zirconium disilicide (ZrSi$_{2}$) in No. 63, interstitial Ge diffusion, with b the longest axis and c the shortest
functional: DFT (r2SCAN)
Bader atomic charge of germanium in the transition-state configuration: -0.67 e
magnetic moment of Ge at the transition state: 0 μ_B
relaxation volume at the saddle point: 17.7 Å^3
closest Ge-Si contact in the saddle-point configuration: 2.50 Å
closest Ge-Zr contact in the saddle-point configuration: 2.68 Å